First-principles data

Ir3Fe [Cmcm] | N12 | density of electronic states g(E) within roughly 0.4 eV on either side of the Fermi level: 1.160 states/eV per atom | largest local magnetic moment (spin contribution): 2.162 μ_B